DFT results

BaIr$_2$Sn$_2$, (010) thin film, film thickness ~12 Å, plane indexed on the ordered lattice, Si replacing the outermost Sn atoms / HSE / work function: 3.85 eV
AlBaHSn in P3m1, (11-20) surface plane, 6.9-Å-thick slab / HSE / ionization energy: 4.04 eV
Fe5PtPd3Ni in P4mm, (110) surface, 7.5 Å film / r²SCAN / work function: 4.56 eV
BaSr2In3 in P4/mmm, (110) surface, 8.6 Å film / GGA-PBEsol / density of states within about 0.2 eV of the Fermi level: 0.897 states/eV per atom
Ag$_3$AuPd$_{20}$ in I4/mmm / PET-OMat-S (machine-learned potential) / volume: 15.7 Å³/atom
Rh2NiGe in Fm-3m, (110) surface, 4.2 Å film / GGA-PBEsol / density of states within about 0.2 eV of the Fermi level: 1.414 states/eV per atom / largest spin moment on one atom: 0.792 μB
ordered Ga$_{0.5}$Al$_{1.5}$NAs in Pm, neutral point defect V$_{\mathrm{N}}$ (next to 4 Al), 32-atom supercell, elemental reference states / PET-OMat-S (machine-learned potential) / formation energy: 3.42 eV
CoGa3 in P42/mnm, (100) surface, 12.4 Å film / PET-OMat-S (machine-learned potential) / surface energy: 1.40 J/m2
Al$_2$Ga$_2$RuSc$_3$Zn in Amm2 / HSE / volume: 17.6 Å³/atom
AgAl$_5$Ni$_4$ in P4/mmm, (110) surface plane, 8.1-Å-thick slab / r²SCAN+rVV10 / work function: 4.78 eV
CsCuF$_3$ in I4/mcm, neutral point defect V$_{\mathrm{F}}$ (6-fold site), 30-atom supercell / GGA-PBEsol / density of states within about 0.4 eV of the Fermi level: 0.257 states/eV per atom
MgMnAu2, (110) film, about 9 Å thick, with Al for the outermost Mg / GGA-PBEsol / density of states within about 0.2 eV of the Fermi level: 0.468 states/eV per atom / spin polarisation near the Fermi level: -29.70 % / largest spin moment on one atom: 4.223 μB